| Compound | Space group | Theory | Remark | Result |
|---|---|---|---|---|
| RbH3S2O8 | P21/c | r2SCAN meta-GGA | - | single-crystal elastic constant C46 -0.4 GPa |
| PdHf2H2 | I4/mmm | r2SCAN meta-GGA | - | density of states at the Fermi level 0.71 per eV per atom |
| InPd6Te2 | P-62m | r2SCAN meta-GGA | - | bulk modulus K 125 GPa |
| Ba2As2Te5 | P21 | r2SCAN+rVV10 | - | mean net atomic charge of Ba from Bader analysis 1.42 e; mean net atomic charge of As from Bader analysis 0.07 e; mean net atomic charge of Te from Bader analysis -0.60 e |
| Pd2TiSr | P4/mmm | r2SCAN meta-GGA | metallic, and in good metals electrons carry most of the heat | Pugh's ductility index (B/G) 2.69; longitudinal sound velocity v_L 4.20 km s⁻¹; speed of sound (transverse waves) 2.10 km s⁻¹; average sound speed v_avg 2.35 km s⁻¹; Debye temp. 258 K; minimal lattice thermal conductivity (k_min) 0.63 W/(m·K) |
| AuAgTe2 | P4/mmm | r2SCAN meta-GGA | - | C_abs/V of a small sphere in water (400–700 nm) 25 μm²/μm³; C_abs/V of a small sphere in water (700–1350 nm) 1.8 μm²/μm³ |
| SnCuAs | P3m1 | r2SCAN meta-GGA | - | density of states at the Fermi level 0.23 per eV per atom |
| Hf3Ba2O8 | C2/m | r2SCAN meta-GGA | - | Pugh's ductility index (B/G) 2.64; longitudinal sound velocity v_L 4.80 km s⁻¹; speed of sound (transverse waves) 2.41 km s⁻¹; average sound speed v_avg 2.70 km s⁻¹; Debye temp. 316 K; minimal lattice thermal conductivity (k_min) 0.83 W/(m·K) |
| La2Pt4CuSn3 | P-4m2 | r2SCAN meta-GGA | - | interband ε_2 at 0.5 eV 60; interband ε_2 at 0.75 eV 46; interband ε_2 at 1 eV 25; interband ε_2 at 1.25 eV 21; interband ε_2 at 1.5 eV 18; interband ε_2 at 2 eV 15 |
| Sn3MnNa4S8 | R-3m | r2SCAN meta-GGA | - | Mn 3d orbital occupancy per atom 5.3; barycentre of the filled part of the Mn 3d band referenced to the Fermi energy -3.26 eV; Sn 5s orbital occupancy per atom 1.4; barycentre of the filled part of the Sn 5s band referenced to the Fermi energy -7.58 eV; Sn 5p orbital occupancy per atom 1.9; S 3p orbital occupancy per atom 4.9 |
| GaRh2La4 | Cc | r2SCAN meta-GGA | - | plasma frequency ω_p 1.68 eV; Fermi velocity v_F (rms) 1.88 ×10⁵ m/s; ρ_0 × λ 34.9 ×10⁻¹⁶ Ω m²; ħω_p,min 1.51 eV; highest plasma frequency ω_p in any direction 1.89 eV; ρλ product along the best axis 29.1 ×10⁻¹⁶ Ω m² |
| CuLi2O2F | C2/m | r2SCAN meta-GGA | - | DOS effective mass m_d* of the conduction band 6.1 m0; effective density of states in the conduction band at 300 K 3.7e+20 per cm³; energy offset of the second conduction band from the first 0.32 eV; hole effective mass 2.7 m0; density-of-states mass m_d* for holes 5.2 m0; valence-band effective DOS at 300 K 3e+20 per cm³ |
| kesterite CZGeS | - | r2SCAN meta-GGA | - | principal EFG component V_zz at the Zn site -0.84 ×10²¹ V/m²; electric field gradient asymmetry η at the zinc nucleus 0.00; Zn quadrupolar coupling constant C_Q (absolute value) 2.47 MHz; frequency of the uppermost Zn NQR line 0.741 MHz; principal EFG component V_zz at the Ge site -0.096 ×10²¹ V/m²; electric field gradient asymmetry η at the germanium nucleus 0.00 |
| In6ZrSc5 | Immm | r2SCAN meta-GGA | - | bulk modulus K 76 GPa |
| MgTlNaBr4 | P21/m | r2SCAN+rVV10 | - | principal EFG component V_zz at the Na site -0.48 ×10²¹ V/m²; electric field gradient asymmetry η at the sodium nucleus 0.57; Na quadrupolar coupling constant C_Q (absolute value) 1.21 MHz; frequency of the uppermost Na NQR line 0.636 MHz; principal EFG component V_zz at the Tl site -6.86 ×10²¹ V/m²; electric field gradient asymmetry η at the thallium nucleus 0.40 |
| C9H11ClN6O2 | P21 | r2SCAN+rVV10 | - | Bader volume averaged over C sites 7.5 Å3; Bader volume averaged over H sites 6.0 Å3; Bader volume averaged over O sites 17.9 Å3; Bader volume averaged over N sites 12.4 Å3; Bader volume averaged over Cl sites 32.4 Å3 |